Calculated properties

Compound, Space group, System, Theory, Remark, Result
alpha-quartz silica, P3221, "S–F complex (S_{O}–F_{i}), charge -1, atom: Si with 3 O at 1.63 to 1.65 Å, 1 F at 1.68 Å and 1 S at 2.30 Å, 1.7 Å from the defect", HSE06 ΔSCF on r²SCAN geometries, such values missed their lab check; the frozen core may make Si's shifts 10 to 20% too large, Si 2p BE shift vs. pristine crystal -1.43 eV
polar orthorhombic (Pca21) Hf0.5Zr0.5O2 with Gd on 12.5% of the cation sites and Nb on 12.5% of the cation sites, -, "stress-free, one quasi-random Hf12Zr12Gd4Nb4O64 cell, single domain, axis 1 the long one and 3 along the polarization as counted from fluorite", r2SCAN meta-GGA, not checked against measurements, "d33,f (clamped film, along c) -5.89 pm/V"